DFT results

RPBE run on grain boundary diffusion of Cl along the Σ7 (321)[-111] symmetric tilt boundary in fcc Cu (remark: the same calculation in r2SCAN missed its lab check) finished: substitutional Cl energy relative to the most stable Cl site there = 0.08 eV, energy of the Cl_Cu–v_Cu pair above the most favourable Cl configuration there = 0.00 eV, energy penalty for Cl as an interstitial or interstitialcy relative to its most stable state there = 0.46 eV
PBEsol run on Cl diffusion along the (11-22)[1-100] symmetric tilt grain boundary in hcp Ru (remark: the same calculation in r2SCAN missed its lab check) finished: substitutional Cl energy relative to the most stable Cl site there = 0.00 eV, energy of the Cl_Ru–v_Ru pair above the most favourable Cl configuration there = 1.32 eV, energy penalty for Cl as an interstitial or interstitialcy relative to its most stable state there = 1.41 eV
r²SCAN+rVV10 run on Cl diffusion along the coincidence interface of Ir(111) with two sheets of graphene, matched at 13:16 surface cells, rotated by 13.9°, graphene strained by -0.5% and -0.5% (remark: the same calculation in r2SCAN missed its lab check; an idealized interface) finished: substitutional Cl energy relative to the most stable Cl site there = 0.52 eV, energy of the Cl_Ir–v_Ir pair above the most favourable Cl configuration there = 1.21 eV, energy penalty for Cl as an interstitial or interstitialcy relative to its most stable state there = 0.00 eV